First-principles data

the cleavage of the Ge–Si bond by aqueous OH⁻ in the GeH₂(SiH₃)-SiH₃ cluster model of SiGe (reactants plus 4 explicit H2O, etchant conc. 1 M, direct non-adduct route) was studied in ωB97M-V/SMD//B3LYP-D4 (remark: this method missed its lab check; ωB97M-V's barriers for Ge and SiGe are far above those from measured etch rates), where its gas-phase electronic part of the Gibbs energy barrier at 25 °C equals 39.9 kJ/mol, its continuum solvation part of the Gibbs energy barrier at 25 °C equals 37.0 kJ/mol, its zero-point part of the Gibbs energy barrier at 25 °C equals -6.4 kJ/mol, its thermal enthalpy part of the Gibbs energy barrier at 25 °C equals 2.0 kJ/mol and its entropic (-TΔS) part of the Gibbs energy barrier at 25 °C equals 47.5 kJ/mol. Within ωB97M-V/SMD//B3LYP-D4, the aqueous cleavage of the Sn-O bond of Sn(OH)F2-OSn(OH)3 (a cluster model of SnO2) by F⁻ (3 further explicit waters, etchant at 1 mol/L, a path on which the metal first binds the new group) (remark: this method missed its lab check; the metal has fewer neighbors than in many solids, so may react far more easily than its film; the metal may hold too few waters; ωB97M-V's barriers on metals are below measured ones; forms with a further bridge, which can be much lower, were left out) is found to have a gas-phase electronic part of the Gibbs energy barrier at 25 °C of 29.4 kJ/mol, a continuum solvation part of the Gibbs energy barrier at 25 °C of 38.7 kJ/mol, a zero-point part of the Gibbs energy barrier at 25 °C of -0.1 kJ/mol, a thermal enthalpy part of the Gibbs energy barrier at 25 °C of -0.8 kJ/mol and an entropic (-TΔS) part of the Gibbs energy barrier at 25 °C of 1.3 kJ/mol. the wet-etch step in which aqueous NH₂O⁻ cleaves the Ge-H bond of the Ge cluster model GeH₂(GeH₃)-H (extra explicit waters: 3, etchant: 1 M, mechanism: associative) was studied in ωB97M-V/SMD//B3LYP-D4 (remark: this method missed its lab check; ωB97M-V's barriers for Ge and SiGe are far above those from measured etch rates), where its gas-phase electronic part of the Gibbs energy barrier at 25 °C equals 110.2 kJ/mol, its continuum solvation part of the Gibbs energy barrier at 25 °C equals -27.6 kJ/mol, its zero-point part of the Gibbs energy barrier at 25 °C equals -9.6 kJ/mol, its thermal enthalpy part of the Gibbs energy barrier at 25 °C equals 2.6 kJ/mol and its entropic (-TΔS) part of the Gibbs energy barrier at 25 °C equals 44.4 kJ/mol. Within ωB97M-V/SMD//B3LYP-D4, the oxidative attack of Br₂ on the Al–As bond of the AlCl₂(H₂O)–AsH₂ cluster model of AlAs in water (stepwise oxidation mechanism, 3 additional explicit waters, etchant concentration 1 mol/L) (remark: this method missed its lab check; rough, as its top isn't a saddle; the metal has fewer neighbors than in many solids, so may react far more easily than its film; the metal may hold too few waters; ωB97M-V's barriers on metals are below measured ones) is found to have a gas-phase electronic part of the Gibbs energy barrier at 25 °C of 37.4 kJ/mol, a continuum solvation part of the Gibbs energy barrier at 25 °C of -21.2 kJ/mol, a zero-point part of the Gibbs energy barrier at 25 °C of -5.0 kJ/mol, a thermal enthalpy part of the Gibbs energy barrier at 25 °C of -0.4 kJ/mol and an entropic (-TΔS) part of the Gibbs energy barrier at 25 °C of -2.5 kJ/mol. Within ωB97M-V/SMD//B3LYP-D4, the aqueous cleavage of the In-As bond of In(OH)2(H2O)-AsH2 (a cluster model of InAs) by acid hydrolysis with H3O⁺ (2 further explicit waters, etchant at 1 mol/L, hydrolysis) (remark: this method missed its lab check; the metal has fewer neighbors than in many solids, so may react far more easily than its film; the metal may hold too few waters; ωB97M-V's barriers on metals are below measured ones) is found to have a gas-phase electronic part of the Gibbs energy barrier at 25 °C of 155.2 kJ/mol, a continuum solvation part of the Gibbs energy barrier at 25 °C of -38.0 kJ/mol, a zero-point part of the Gibbs energy barrier at 25 °C of -15.5 kJ/mol, a thermal enthalpy part of the Gibbs energy barrier at 25 °C of -3.5 kJ/mol and an entropic (-TΔS) part of the Gibbs energy barrier at 25 °C of 6.3 kJ/mol. Within ωB97M-V/SMD//B3LYP-D4, rupture of the Si–N bond of Si(CH₂SiH₃)(OH)₂-NHSiH₃ (a molecular model of SiCN) in water on attack by HO₂⁻ (whose O–O linkage stays intact) (extra explicit waters: 3, etchant: 1 M, mechanism: associative) (remark: this method missed its lab check; ωB97M-V's Si-N barriers are far below those from measured etch rates) is found to have a gas-phase electronic part of the Gibbs energy barrier at 25 °C of 68.2 kJ/mol, a continuum solvation part of the Gibbs energy barrier at 25 °C of -16.4 kJ/mol, a zero-point part of the Gibbs energy barrier at 25 °C of -2.8 kJ/mol, a thermal enthalpy part of the Gibbs energy barrier at 25 °C of -5.4 kJ/mol and an entropic (-TΔS) part of the Gibbs energy barrier at 25 °C of 16.1 kJ/mol. Within ωB97M-V/SMD//B3LYP-D4, wet-chemical Si-H bond oxidation by aqueous H₂O₂ in a Si(SiH₃)₃-H cluster representing silicon (cluster-continuum, 1 added explicit waters, etchant at 1 M, stepwise oxidative path) (remark: this method missed its lab check) is found to have a gas-phase electronic part of the Gibbs energy barrier at 25 °C of 136.9 kJ/mol, a continuum solvation part of the Gibbs energy barrier at 25 °C of -25.4 kJ/mol, a zero-point part of the Gibbs energy barrier at 25 °C of -1.9 kJ/mol, a thermal enthalpy part of the Gibbs energy barrier at 25 °C of -0.1 kJ/mol and an entropic (-TΔS) part of the Gibbs energy barrier at 25 °C of 48.2 kJ/mol. the attack of OH⁻ on SiF₃-OAl(OH)₂(H₂O) (a cluster representing aluminum silicate) that breaks the Si–O bond in water (extra explicit waters: 3, etchant: 1 M, mechanism: associative) was studied in ωB97M-V/SMD//B3LYP-D4 (remark: this method missed its lab check; rough, as its top isn't a saddle; the metal has fewer neighbors than in many solids, so may react far more easily than its film; the metal may hold too few waters; forms with a further bridge, which can be much lower, were left out), where its gas-phase electronic part of the Gibbs energy barrier at 25 °C equals 41.2 kJ/mol, its continuum solvation part of the Gibbs energy barrier at 25 °C equals 17.0 kJ/mol, its zero-point part of the Gibbs energy barrier at 25 °C equals -16.1 kJ/mol, its thermal enthalpy part of the Gibbs energy barrier at 25 °C equals 4.1 kJ/mol and its entropic (-TΔS) part of the Gibbs energy barrier at 25 °C equals -11.0 kJ/mol. the cleavage of the Si–O bond by aqueous HF₂⁻ in the SiH₂(GeH₃)-OH cluster model of SiGe (extra explicit waters: 3, etchant: 1 M, mechanism: associative) was studied in ωB97M-V/SMD//B3LYP-D4 (remark: this method missed its lab check; rough, as its top isn't a saddle), where its gas-phase electronic part of the Gibbs energy barrier at 25 °C equals -25.7 kJ/mol, its continuum solvation part of the Gibbs energy barrier at 25 °C equals 22.4 kJ/mol, its zero-point part of the Gibbs energy barrier at 25 °C equals 6.4 kJ/mol, its thermal enthalpy part of the Gibbs energy barrier at 25 °C equals 0.5 kJ/mol and its entropic (-TΔS) part of the Gibbs energy barrier at 25 °C equals 48.5 kJ/mol. Within ωB97M-V/SMD//B3LYP-D4, the aqueous cleavage of the Si-C bond of SiF3-CH=CH2 (a cluster model of a low-k film, as made or after a plasma) by acid hydrolysis with H3O⁺ (3 further explicit waters, etchant at 1 mol/L, associative path) (remark: this method missed its lab check; probably too high, as the hydronium must stay beside the bond) is found to have a gas-phase electronic part of the Gibbs energy barrier at 25 °C of 138.9 kJ/mol, a continuum solvation part of the Gibbs energy barrier at 25 °C of -53.9 kJ/mol, a zero-point part of the Gibbs energy barrier at 25 °C of 2.3 kJ/mol, a thermal enthalpy part of the Gibbs energy barrier at 25 °C of -6.9 kJ/mol and an entropic (-TΔS) part of the Gibbs energy barrier at 25 °C of 67.9 kJ/mol. the aqueous cleavage of the Si-O bond of Si(OH)F2-OH by HF with HCl (3 further explicit waters, etchant at 1 mol/L, its parts already together, associative path) was studied in ωB97M-V/SMD//B3LYP-D4 (remark: this method missed its lab check), where its gas-phase electronic part of the Gibbs energy barrier at 25 °C equals -47.5 kJ/mol, its continuum solvation part of the Gibbs energy barrier at 25 °C equals 24.2 kJ/mol, its zero-point part of the Gibbs energy barrier at 25 °C equals 12.3 kJ/mol, its thermal enthalpy part of the Gibbs energy barrier at 25 °C equals -0.8 kJ/mol and its entropic (-TΔS) part of the Gibbs energy barrier at 25 °C equals 51.5 kJ/mol. Ge–O bond cleavage in Ge(OH)₃-OSiH₃ (a cluster model of SiGe oxide) by H₃PO₄ in aqueous solution (extra explicit waters: 4, etchant: 1 M, mechanism: associative) was studied in ωB97M-V/SMD//B3LYP-D4 (remark: this method missed its lab check), where its gas-phase electronic part of the Gibbs energy barrier at 25 °C equals -48.3 kJ/mol, its continuum solvation part of the Gibbs energy barrier at 25 °C equals 22.8 kJ/mol, its zero-point part of the Gibbs energy barrier at 25 °C equals 10.7 kJ/mol, its thermal enthalpy part of the Gibbs energy barrier at 25 °C equals -4.8 kJ/mol and its entropic (-TΔS) part of the Gibbs energy barrier at 25 °C equals 68.8 kJ/mol. Si-H bond cleavage in Si(GeH₃)₃-H, a SiGe cluster model, by aqueous HF with H₃O⁺ (3 additional explicit water molecules, 1 M preassociated etchant, direct pathway without adduct formation) was studied in ωB97M-V/SMD//B3LYP-D4 (remark: this method missed its lab check), where its gas-phase electronic part of the Gibbs energy barrier at 25 °C equals 58.3 kJ/mol, its continuum solvation part of the Gibbs energy barrier at 25 °C equals -5.5 kJ/mol, its zero-point part of the Gibbs energy barrier at 25 °C equals -0.1 kJ/mol, its thermal enthalpy part of the Gibbs energy barrier at 25 °C equals 1.4 kJ/mol and its entropic (-TΔS) part of the Gibbs energy barrier at 25 °C equals 54.7 kJ/mol. acid hydrolysis of the Si–N bond in the silicon nitride cluster model SiF₃-NHSiH₃ by H₃O⁺ in aqueous solution (1 explicit waters beyond the reactants, c(etchant) = 1 mol/L, associative) was studied in ωB97M-V/SMD//B3LYP-D4 (remark: this method missed its lab check; with so few waters the barrier may be far off; ωB97M-V's Si-N barriers are far below those from measured etch rates), where its gas-phase electronic part of the Gibbs energy barrier at 25 °C equals -92.0 kJ/mol, its continuum solvation part of the Gibbs energy barrier at 25 °C equals 100.3 kJ/mol, its zero-point part of the Gibbs energy barrier at 25 °C equals 8.1 kJ/mol, its thermal enthalpy part of the Gibbs energy barrier at 25 °C equals 3.9 kJ/mol and its entropic (-TΔS) part of the Gibbs energy barrier at 25 °C equals 34.4 kJ/mol. Within ωB97M-V/SMD//B3LYP-D4, the splitting of the silicon model compound SiH(SiH₃)₂-SiH₃ at the Si-Si bond by the F⁻ anion in water (extra explicit waters: 4, etchant: 1 M, mechanism: associative) (remark: this method missed its lab check) is found to have a gas-phase electronic part of the Gibbs energy barrier at 25 °C of 5.6 kJ/mol, a continuum solvation part of the Gibbs energy barrier at 25 °C of 54.8 kJ/mol, a zero-point part of the Gibbs energy barrier at 25 °C of -7.6 kJ/mol, a thermal enthalpy part of the Gibbs energy barrier at 25 °C of 0.8 kJ/mol and an entropic (-TΔS) part of the Gibbs energy barrier at 25 °C of 52.0 kJ/mol. Within ωB97M-V/SMD//B3LYP-D4, NH₄⁺-assisted cleavage by F⁻ of the Si–Ge bond in a SiH₂(GeH₃)-GeH₃ cluster representing SiGe in water (3 additional explicit water molecules, 1 M preassociated etchant, associative pathway) (remark: this method missed its lab check; ωB97M-V's barriers for Ge and SiGe are far above those from measured etch rates) is found to have a gas-phase electronic part of the Gibbs energy barrier at 25 °C of 52.8 kJ/mol, a continuum solvation part of the Gibbs energy barrier at 25 °C of -14.4 kJ/mol, a zero-point part of the Gibbs energy barrier at 25 °C of -5.3 kJ/mol, a thermal enthalpy part of the Gibbs energy barrier at 25 °C of 0.7 kJ/mol and an entropic (-TΔS) part of the Gibbs energy barrier at 25 °C of 52.3 kJ/mol. Within ωB97M-V/SMD//B3LYP-D4, splitting of Si(CH₃)(OH)₂–OSiH₃ (a cluster mimicking low-k organosilica) at the Si–O bond by H₃PO₄ under aqueous conditions (no added explicit water, 1 mol L⁻¹ etchant, direct reaction path bypassing any adduct) (remark: this method missed its lab check) is found to have a gas-phase electronic part of the Gibbs energy barrier at 25 °C of -4.5 kJ/mol, a continuum solvation part of the Gibbs energy barrier at 25 °C of 41.3 kJ/mol, a zero-point part of the Gibbs energy barrier at 25 °C of 8.8 kJ/mol, a thermal enthalpy part of the Gibbs energy barrier at 25 °C of -2.3 kJ/mol and an entropic (-TΔS) part of the Gibbs energy barrier at 25 °C of 55.6 kJ/mol. the aqueous cleavage of the In-O bond of [In(OH)3-OSi(OH)3]⁻ (a cluster model of a silicate of In) by H2O2 (keeping its O-O bond) (3 further explicit waters, etchant at 1 mol/L, a path on which the metal first binds the new group) was studied in ωB97M-V/SMD//B3LYP-D4 (remark: this method missed its lab check; the metal has fewer neighbors than in many solids, so may react far more easily than its film; the metal may hold too few waters; ωB97M-V's barriers on metals are below measured ones; forms with a further bridge, which can be much lower, were left out), where its gas-phase electronic part of the Gibbs energy barrier at 25 °C equals -7.7 kJ/mol, its continuum solvation part of the Gibbs energy barrier at 25 °C equals 40.9 kJ/mol, its zero-point part of the Gibbs energy barrier at 25 °C equals 1.7 kJ/mol, its thermal enthalpy part of the Gibbs energy barrier at 25 °C equals -3.3 kJ/mol and its entropic (-TΔS) part of the Gibbs energy barrier at 25 °C equals 7.7 kJ/mol. Within ωB97M-V/SMD//B3LYP-D4, Ti–O bond cleavage by HF in the titanium silicate cluster model Ti(OSiH₃)₂(OH)-OSiH₃ in aqueous solution (3 extra explicit H2O, [etchant] = 1 M, incoming ligand coordinates to the metal first) (remark: this method missed its lab check; the metal has fewer neighbors than in many solids, so may react far more easily than its film; the metal may hold too few waters; ωB97M-V's barriers on metals are below measured ones; forms with a further bridge, which can be much lower, were left out) is found to have a gas-phase electronic part of the Gibbs energy barrier at 25 °C of -14.0 kJ/mol, a continuum solvation part of the Gibbs energy barrier at 25 °C of 62.7 kJ/mol, a zero-point part of the Gibbs energy barrier at 25 °C of -0.8 kJ/mol, a thermal enthalpy part of the Gibbs energy barrier at 25 °C of -3.5 kJ/mol and an entropic (-TΔS) part of the Gibbs energy barrier at 25 °C of 7.3 kJ/mol. Within ωB97M-V/SMD//B3LYP-D4, the aqueous cleavage of the Si-O bond of Si(OSiH3)2(O⁻)-OSiH3 (a cluster model of SiO2 in an alkali) by F⁻ (extra explicit waters: 3, etchant: 1 M, mechanism: associative) (remark: this method missed its lab check; a structure keeps a stray imaginary mode; continuum solvation is poor at so high a charge) is found to have a gas-phase electronic part of the Gibbs energy barrier at 25 °C of 190.0 kJ/mol, a continuum solvation part of the Gibbs energy barrier at 25 °C of -192.1 kJ/mol, a zero-point part of the Gibbs energy barrier at 25 °C of 10.7 kJ/mol, a thermal enthalpy part of the Gibbs energy barrier at 25 °C of -6.2 kJ/mol and an entropic (-TΔS) part of the Gibbs energy barrier at 25 °C of 72.8 kJ/mol. Within ωB97M-V/SMD//B3LYP-D4, Ge–Si oxidation by HO₂⁻(aq) in SiGe modeled as the Ge(SiH₃)₃-SiH₃ cluster (stepwise oxidation mechanism, 3 additional explicit waters, etchant concentration 1 mol/L) (remark: this method missed its lab check; a lower path may exist; ωB97M-V's barriers for Ge and SiGe are far above those from measured etch rates) is found to have a gas-phase electronic part of the Gibbs energy barrier at 25 °C of 60.9 kJ/mol, a continuum solvation part of the Gibbs energy barrier at 25 °C of -15.2 kJ/mol, a zero-point part of the Gibbs energy barrier at 25 °C of -8.3 kJ/mol, a thermal enthalpy part of the Gibbs energy barrier at 25 °C of 2.0 kJ/mol and an entropic (-TΔS) part of the Gibbs energy barrier at 25 °C of -5.6 kJ/mol. rupture of the Si–N bond of Si(CH₃)₂(NH₂)-NHSiH₃ (a molecular model of SiCN) in water on attack by HO₂⁻ (whose O–O linkage stays intact) (extra explicit waters: 3, etchant: 1 M, mechanism: associative) was studied in ωB97M-V/SMD//B3LYP-D4 (remark: this method missed its lab check; ωB97M-V's Si-N barriers are far below those from measured etch rates), where its gas-phase electronic part of the Gibbs energy barrier at 25 °C equals -28.7 kJ/mol, its continuum solvation part of the Gibbs energy barrier at 25 °C equals 40.0 kJ/mol, its zero-point part of the Gibbs energy barrier at 25 °C equals 7.2 kJ/mol, its thermal enthalpy part of the Gibbs energy barrier at 25 °C equals -4.3 kJ/mol and its entropic (-TΔS) part of the Gibbs energy barrier at 25 °C equals 63.5 kJ/mol. Within ωB97M-V/SMD//B3LYP-D4, the aqueous cleavage of the Sc-N bond of Sc(OH)F(H2O)-NHSc(OH)2(H2O) (a cluster model of ScN) by HF (3 further explicit waters, etchant at 1 mol/L, a path on which the metal first binds the new group) (remark: this method missed its lab check; the metal has fewer neighbors than in many solids, so may react far more easily than its film; the metal may hold too few waters; ωB97M-V's barriers on metals are below measured ones; forms with a further bridge, which can be much lower, were left out) is found to have a gas-phase electronic part of the Gibbs energy barrier at 25 °C of 88.2 kJ/mol, a continuum solvation part of the Gibbs energy barrier at 25 °C of -37.8 kJ/mol, a zero-point part of the Gibbs energy barrier at 25 °C of -6.9 kJ/mol, a thermal enthalpy part of the Gibbs energy barrier at 25 °C of 0.7 kJ/mol and an entropic (-TΔS) part of the Gibbs energy barrier at 25 °C of -2.2 kJ/mol. Sn-O bond breaking by acid hydrolysis (H₃O⁺, aqueous) in the Sn(OH)₃-OSn(OH)₃ cluster model of SnO₂ (with 4 extra water molecules treated explicitly, 1 mol L⁻¹ etchant, via hydrolysis) was studied in ωB97M-V/SMD//B3LYP-D4 (remark: this method missed its lab check; the metal has fewer neighbors than in many solids, so may react far more easily than its film; the metal may hold too few waters; ωB97M-V's barriers on metals are below measured ones; forms with a further bridge, which can be much lower, were left out), where its gas-phase electronic part of the Gibbs energy barrier at 25 °C equals 51.7 kJ/mol, its continuum solvation part of the Gibbs energy barrier at 25 °C equals 13.4 kJ/mol and its zero-point part of the Gibbs energy barrier at 25 °C equals -14.2 kJ/mol. Within ωB97M-V/SMD//B3LYP-D4, the cleavage of the In–P bond by aqueous OH⁻ in the In(OH)₂(H₂O)-PH₂ cluster model of InP (with 4 extra water molecules treated explicitly, 1 mol L⁻¹ etchant, via hydrolysis) (remark: this method missed its lab check; the metal has fewer neighbors than in many solids, so may react far more easily than its film; the metal may hold too few waters; ωB97M-V's barriers on metals are below measured ones) is found to have a gas-phase electronic part of the Gibbs energy barrier at 25 °C of 113.4 kJ/mol, a continuum solvation part of the Gibbs energy barrier at 25 °C of -3.2 kJ/mol, a zero-point part of the Gibbs energy barrier at 25 °C of -8.3 kJ/mol, a thermal enthalpy part of the Gibbs energy barrier at 25 °C of 1.4 kJ/mol and an entropic (-TΔS) part of the Gibbs energy barrier at 25 °C of -3.2 kJ/mol. Within ωB97M-V/SMD//B3LYP-D4, the aqueous cleavage of the Ge-Si bond of Ge(OH)-Si at a corner of a ten-atom cage cut from silicon and capped with H, as on a (111) face, with Si elsewhere (a cluster model of SiGe) by HF (reactants plus 3 explicit H2O, etchant conc. 1 M, direct non-adduct route) (remark: this method missed its lab check; ωB97M-V's barriers for Ge and SiGe are far above those from measured etch rates) is found to have a gas-phase electronic part of the Gibbs energy barrier at 25 °C of 96.3 kJ/mol, a continuum solvation part of the Gibbs energy barrier at 25 °C of 12.3 kJ/mol, a zero-point part of the Gibbs energy barrier at 25 °C of -6.5 kJ/mol, a thermal enthalpy part of the Gibbs energy barrier at 25 °C of 2.4 kJ/mol and an entropic (-TΔS) part of the Gibbs energy barrier at 25 °C of 47.9 kJ/mol. the Si–N bond-breaking reaction in the etching of SiCN by aqueous OH⁻ with N(CH₃)₄⁺, modeled by the Si(CH₃)(NH₂)₂-NHSiH₃ cluster (3 additional explicit water molecules, 1 M preassociated etchant, associative pathway) was studied in ωB97M-V/SMD//B3LYP-D4 (remark: this method missed its lab check; ωB97M-V's Si-N barriers are far below those from measured etch rates), where its gas-phase electronic part of the Gibbs energy barrier at 25 °C equals -10.4 kJ/mol, its continuum solvation part of the Gibbs energy barrier at 25 °C equals 7.5 kJ/mol, its zero-point part of the Gibbs energy barrier at 25 °C equals 15.2 kJ/mol, its thermal enthalpy part of the Gibbs energy barrier at 25 °C equals -3.8 kJ/mol and its entropic (-TΔS) part of the Gibbs energy barrier at 25 °C equals 62.7 kJ/mol. Within ωB97M-V/SMD//B3LYP-D4, hydrolytic cleavage of the germanium–silicon bond of the SiGe model compound Ge(SiH₃)(OH)F-SiH₃ by H2O in an aqueous medium (microsolvated by 3 additional waters, in pure water, associative channel) (remark: this method missed its lab check; ωB97M-V's barriers for Ge and SiGe are far above those from measured etch rates) is found to have a gas-phase electronic part of the Gibbs energy barrier at 25 °C of 137.3 kJ/mol, a continuum solvation part of the Gibbs energy barrier at 25 °C of -26.2 kJ/mol, a zero-point part of the Gibbs energy barrier at 25 °C of 0.9 kJ/mol, a thermal enthalpy part of the Gibbs energy barrier at 25 °C of -2.5 kJ/mol and an entropic (-TΔS) part of the Gibbs energy barrier at 25 °C of 48.6 kJ/mol. Within ωB97M-V/SMD//B3LYP-D4, the aqueous oxidation of the Si-Si bond of SiH(NH2)2-SiH3 (a cluster model of silicon-rich nitride) by peracetic acid (stepwise oxidation mechanism, 3 additional explicit waters, etchant concentration 1 mol/L) (remark: this method missed its lab check) is found to have a gas-phase electronic part of the Gibbs energy barrier at 25 °C of -23.6 kJ/mol, a continuum solvation part of the Gibbs energy barrier at 25 °C of -13.9 kJ/mol, a zero-point part of the Gibbs energy barrier at 25 °C of 16.1 kJ/mol, a thermal enthalpy part of the Gibbs energy barrier at 25 °C of -2.0 kJ/mol and an entropic (-TΔS) part of the Gibbs energy barrier at 25 °C of 56.3 kJ/mol. Ti–N bond scission by HCl(aq) in the Ti(OH)₃-NHTi(OH)₃ cluster model of an oxidized Ti nitride surface (microsolvated by 3 additional H2O, c(preassociated etchant) = 1 mol/L, entering ligand first adds to the metal center) was studied in ωB97M-V/SMD//B3LYP-D4 (remark: this method missed its lab check; rough, as its top isn't a saddle; the metal has fewer neighbors than in many solids, so may react far more easily than its film; the metal may hold too few waters; ωB97M-V's barriers on metals are below measured ones; forms with a further bridge, which can be much lower, were left out), where its gas-phase electronic part of the Gibbs energy barrier at 25 °C equals 40.9 kJ/mol, its continuum solvation part of the Gibbs energy barrier at 25 °C equals -5.0 kJ/mol, its zero-point part of the Gibbs energy barrier at 25 °C equals -9.8 kJ/mol, its thermal enthalpy part of the Gibbs energy barrier at 25 °C equals 1.0 kJ/mol and its entropic (-TΔS) part of the Gibbs energy barrier at 25 °C equals -2.1 kJ/mol. Al–N bond cleavage in Al(OH)F(H₂O)-NHAl(OH)₂(H₂O) (a cluster model of AlN) by H₃PO₄ in aqueous solution (3 extra explicit H2O, [etchant] = 1 M, incoming ligand coordinates to the metal first) was studied in ωB97M-V/SMD//B3LYP-D4 (remark: this method missed its lab check; rough, as its top isn't a saddle; the metal has fewer neighbors than in many solids, so may react far more easily than its film; the metal may hold too few waters; ωB97M-V's barriers on metals are below measured ones; forms with a further bridge, which can be much lower, were left out), where its gas-phase electronic part of the Gibbs energy barrier at 25 °C equals 77.6 kJ/mol, its continuum solvation part of the Gibbs energy barrier at 25 °C equals 12.8 kJ/mol, its zero-point part of the Gibbs energy barrier at 25 °C equals -18.1 kJ/mol, its thermal enthalpy part of the Gibbs energy barrier at 25 °C equals 2.4 kJ/mol and its entropic (-TΔS) part of the Gibbs energy barrier at 25 °C equals -6.5 kJ/mol. Within ωB97M-V/SMD//B3LYP-D4, the aqueous cleavage of the Si-N bond of Si(OH)3-NHSi(NH2)3 (a cluster model of silicon nitride) by F⁻ (3 further explicit waters, etchant at 1 mol/L, associative path) (remark: this method missed its lab check; ωB97M-V's Si-N barriers are far below those from measured etch rates) is found to have a gas-phase electronic part of the Gibbs energy barrier at 25 °C of -73.9 kJ/mol, a continuum solvation part of the Gibbs energy barrier at 25 °C of 82.0 kJ/mol, a zero-point part of the Gibbs energy barrier at 25 °C of 5.1 kJ/mol, a thermal enthalpy part of the Gibbs energy barrier at 25 °C of -4.4 kJ/mol and an entropic (-TΔS) part of the Gibbs energy barrier at 25 °C of 63.4 kJ/mol.